a parallel bilayer of MoS2 in AbA AbA stacking, at -2% biaxial strain, sites lettered from the bottom, anions in capitals by HSE06-D3(BJ) on r2SCAN+rVV10 geometries (remark: not checked against measurements; sensitive to the layer spacing, which this method didn't relax) => energy relative to AbA BcB stacking 111.66 meV per unit cell
Ce-alloyed polar Pca2₁ Hf0.5Zr0.5O2 with Ce on 9.38% of cation sites, fully relaxed, one Zr15Hf14Ce3O64 SQS, uniform shift-across (SA) switching path through Pbcm, O passing through the cation planes by HSE06 on r2SCAN+rVV10 geometries => calculated band gap (at the transition state) 3.89 eV
pristine iridium (111) substrate, Cl atom (in Cl2Si; bonded to Si, and to Ir of the surface) of reacted SiH2Cl2 (split into Cl2Si (on Ir) and 2 × H (on Ir)), at a coverage of 0.98/nm² by RPBE ΔSCF on r2SCAN+rVV10 geometries (remark: its lab check passed, but had no case like this; other products may be lower) => core-level Cl 2p3/2 binding energy (from the Fermi level, calibrated to one measured line) 198.85 eV
3C-SiC in F-43m, B on C's site, charge -1, no free-carrier scattering, 1e20 defects/cm³ by PBEsol (partly with r2SCAN force constants) + T-matrix and Boltzmann transport (remark: the same calculation in r2SCAN missed its lab check on dopants that give free carriers; the change in the bonds probably reaches beyond the atoms calculated) => mean phonon-defect scattering rate from the mass change alone (2 THz) 0.00014 ns⁻¹, mean phonon-defect scattering rate from the mass change alone (3 THz) 0.00071 ns⁻¹, mean phonon-defect scattering rate from the mass change alone (4 THz) 0.0024 ns⁻¹, mean phonon-defect scattering rate from the mass change alone (6 THz) 0.014 ns⁻¹, mean phonon-defect scattering rate from the mass change alone (8 THz) 0.065 ns⁻¹, mean phonon-defect scattering rate from the mass change alone (12 THz) 0.065 ns⁻¹
O⁺ elimination from WO(NH2)⁺ in vacuum to yield W(NH2) by ωB97M-V//ωB97X-D3(BJ) (remark: not checked against measurements; a ground state's spin is unsure) => dissociation energy at 0 K 13.27 eV
substitutional defect S_Sn in an unsupported 1T-SnS2 sheet one monolayer thick by rev-vdW-DF2 (remark: such values missed their lab check) => transition level above valence band (+2/0) -0.11 eV, transition level below conduction band (+2/0) 1.59 eV, transition level relative to the vacuum level (+2/0) -7.05 eV
α-AlF3(01-12) with one added AlF3 unit, added Al atom (originally bonded to 5 F) carrying 1 Cl (the surface has 1 F fewer), 1.92 nm² cell by r2SCAN+rVV10 => Bader charge of the Al atom 2.60 e, outward displacement of the Al atom 0.03 Å, length of the Al atom's shortest bond to the surface 1.83 Å, number of the Al atom's remaining bonds to the surface 4
amorphous In-Ga-Zn oxide (In:Ga:Zn = 5:1:3), O atom (bonded to 1 In, 1 Ga and 2 Zn; to 2 In and 1 Ga without the defect; 3.41 Å from the defect) at interstitial H (charge -1; as a hydroxyl; nearest metals In at 2.5 Å, In at 2.6 Å, In at 2.6 Å, In at 2.7 Å and Zn at 3.4 Å) by LAK on r2SCAN geometries (remark: such values missed their lab check; a learned potential made the glass; it may ionize in a larger cell; metals trap two of the electrons, and in HSE06 such forms are almost never as stable as charge +1; includes a lasting rearrangement of the glass) => quadrupole coupling C_Q of ¹⁷O -2.79 MHz
amorphous In-Ga-Zn oxide (In:Ga:Zn = 1:1:2), Ga atom (bonded to 4 O at 1.79 to 1.94 Å), defect-free, quenched sample 6 by r2SCAN meta-GGA (remark: such values missed their lab check; a learned potential made the glass; the sign means little, as η is near 1) => quadrupole coupling C_Q of ⁷¹Ga 14.0 MHz, field-gradient asymmetry η 0.99
α-alumina in No. 167, pair made of C at the O position and C at the Al position, charge +3, C1 symmetry, local vibrational mode: the highest of 4, shared by the defect's C and C by r2SCAN meta-GGA (remark: the structure may be metastable in r2SCAN) => share of the mode's kinetic energy (on the defect's C with the shorter distance to its nearest O) 0.66, share of the mode's kinetic energy (on the defect's C with the longer distance to its nearest O) 0.27, share of the mode's kinetic energy (on an O 1.38 Å from the defect's C) 0.04, angle of the motion from the c axis (for the defect's C with the shorter distance to its nearest O) 64 degrees
tetragonal CoCaSi in No. 129, r2SCAN-relaxed structure by LAK + Boltzmann transport with a constant mean free path (remark: the same calculation in r2SCAN missed its lab check; without dispersion, so weakly bound layers or chains may lie too far apart) => apparent carrier density from the size of the mean Hall coefficient at 295 K 1.84 ×10²² cm⁻³, Hall mobility at 295 K per nm of mean free path 2.03 cm²/(V s)
gas-phase reaction SiHBr3 → SiBr3 + H by ωB97M(2)//PBE0-D3(BJ) => bond dissociation enthalpy at 298 K 372.3 kJ/mol